Calculated properties

Task: estimate the ωB97M-V//ωB97X-D3(BJ) result for the gas-phase dissociative electron attachment e⁻ + FeOCl → FeCl⁻ + O (remark: not checked against measurements; unsure, as CCSD(T) disagrees; a ground state's spin is unsure).
Answer: thermochemical onset at 0 K 2.67 eV